DFT results

With harmonic transition-state theory on rev-vdW-DF2, we obtain for the reaction MoH(Cp)* → MoH* + (Cp)* on Si-terminated tetragonal MoSi2(112) (remark: this method missed its lab check on barriers; no saddle, and the path may rise further) a log₁₀ of the forward rate constant k<sub>f</sub> (s⁻¹) at 200 °C of -5.1, a log₁₀ of the forward rate constant k<sub>f</sub> (s⁻¹) at 300 °C of -1.9 and a log₁₀ of the forward rate constant k<sub>f</sub> (s⁻¹) at 400 °C of 0.3. With harmonic transition-state theory on optB88-vdW//rev-vdW-DF2, we obtain for the reaction RuCp(CO)* → Ru(CO)* + (Cp)* on Ru(10-15) (remark: the same calculation in rev-vdW-DF2 missed its lab check on barriers) a log₁₀ of the forward rate constant k<sub>f</sub> (s⁻¹) at 200 °C of 5.7, a log₁₀ of the forward rate constant k<sub>f</sub> (s⁻¹) at 300 °C of 7.0, a log₁₀ of the forward rate constant k<sub>f</sub> (s⁻¹) at 400 °C of 8.0 and a log10 of the reverse rate coefficient in s⁻¹ per surface site at 300 °C, for unit coverages of the reacting species of 8.3.